Formula; Symmetry; Case; Theory; Remark; top zone-centre optical mode [cm⁻¹]
tetragonal LaLuCu2O2Te2; P4mm; -; r²SCAN; without LO-TO splitting; 455
TaPt5; Cmmm; -; EAM (force field); without LO-TO splitting; 160
trigonal In3GaNAs3; P3m1; -; HSE; without LO-TO splitting; 514
hexagonal RuPd5; P-62m; uniaxial strain ε = -1.5% along [11-20]; r²SCAN; without LO-TO splitting; 219
orthorhombic LaSbS2F2; Pmn21; -; GGA-PBEsol; without LO-TO splitting; 361
tetragonal VPd5Zn; P4/mmm; -; GGA-PBEsol; without LO-TO splitting; 258
orthorhombic CdBe3S3Se; Pmm2; ε = +3% along [100], all other strain components zero; DFT-LDA; without LO-TO splitting; 601
orthorhombic KGa2F7; Cmmm; at the lattice parameters of KSc2F7; GGA-PBEsol; without LO-TO splitting; 496
high-temperature Ru2Ge3; -; (001) plane strained biaxially by +3%; GGA-PBEsol; without LO-TO splitting; 309
monoclinic Ca2MgTe3; Cc; -; MACE-MPA-0 (machine-learned potential); without LO-TO splitting; 223
hexagonal Al4SiC4; -; uniaxial strain ε = +1% along [1-100]; HSE; without LO-TO splitting; 929
KNaCdS2; I-4m2; -; GGA-PBEsol; without LO-TO splitting; 293